Computed values

Ba2Ga (Pnma) | r²SCAN | E_f -0.31 eV per atom
WRhP2 (P6_3/mmc) | r²SCAN | imaginary part of the interband dielectric function at 0.5 eV 5.2 | imaginary part of the interband dielectric function at 0.75 eV 7.7 | imaginary part of the interband dielectric function at 1 eV 16 | imaginary part of the interband dielectric function at 1.25 eV 23 | imaginary part of the interband dielectric function at 1.5 eV 23 | imaginary part of the interband dielectric function at 2 eV 17
Hf2Pt3 (Cmcm) | r²SCAN | DOS(EF) 0.43 per eV per atom
Hg3AsSe4I (P6_3mc) | r2SCAN+rVV10 | elastic stiffness constant C11 67.9 GPa | elastic stiffness constant C12 28.0 GPa | elastic stiffness constant C13 17.7 GPa | elastic stiffness constant C33 24.6 GPa | elastic stiffness constant C44 11.2 GPa
Ta2Se3S (P-6m2) | r2SCAN+rVV10 | G 28.6 GPa | elastic modulus 72.0 GPa | Poisson's ratio ν 0.26 | density 8.05 g/cm3 | hydrostatic bulk modulus 39.0 GPa | universal anisotropy index (5G_V/GR + KV/KR − 6) 5.7
ZrZnGe (I4/mmm) | r²SCAN | mean Bader atomic volume of zirconium 15.2 Å3 | mean Bader atomic volume of zinc 14.5 Å3 | mean Bader atomic volume of germanium 22.4 Å3
Rb4La3CeO8 (R-3m) | r2SCAN+U shifted to the HSE06 gap | static index of refraction (electronic only) 1.83 | ion-clamped dielectric constant 3.36 | refractive index at 589 nm 1.87 | double refraction at long wavelengths 0.076 | optical anisotropy Δn (589 nm) 0.079 | optical absorption edge at 1 μm⁻¹ (direct transitions only) 3.58 eV
Na2MgPdH6 (P4/mmm) | r²SCAN | product of resistivity and electron mean free path along the least favourable axis 670 ×10⁻¹⁶ Ω m²
Zr3Ti (P6_3/mmc) | r²SCAN | bulk modulus B 98 GPa
SrAg2GaSn (Imm2) | r²SCAN | volume-normalised absorption cross-section of a small spherical particle in water over 400–700 nm 16 μm²/μm³ | volume-normalised absorption cross-section of a small spherical particle in water over 700–1350 nm 6.4 μm²/μm³
(N2H6)(H2PO4)2 (P2_1/c) | r2SCAN+rVV10 | principal EFG component Vzz at the N site 8.59 ×10²¹ V/m² | ηQ(N) 0.09 | abs(CQ) for N 4.24 MHz | highest N NQR frequency 3.28 MHz | principal EFG component Vzz at the P site 3.23 ×10²¹ V/m² | ηQ(P) 0.93
RbCuPtSe3 (P2_1/m) | r2SCAN+rVV10 | L* value 66 | a* (CIELAB colour) 6 | yellowness (b*) 9 | chroma (C*ab) 11
BaSrInSn (Amm2) | r²SCAN | volume-normalised absorption cross-section of a small spherical particle in water over 400–700 nm 15 μm²/μm³ | volume-normalised absorption cross-section of a small spherical particle in water over 700–1350 nm 5.2 μm²/μm³
La2RhAgZn (P2_1/m) | r²SCAN | distance between the nearest rhodium and zinc atoms 2.55 Å | distance between the nearest silver and zinc atoms 2.69 Å | distance between the nearest lanthanum and rhodium atoms 2.85 Å
PtTe (Cmcm) | r²SCAN | bulk modulus B 95 GPa
Ca4Ag2O (I4/mmm) | r²SCAN | intensity reflection coefficient at 450 nm 24 % | intensity reflection coefficient at 550 nm 65 % | intensity reflection coefficient at 633 nm 64 % | intensity reflection coefficient at 650 nm 65 %